First-principles data

## Ba6BiB3S12 (P2_1/c)
r2SCAN results
formation energy per atom: -1.6 eV/atom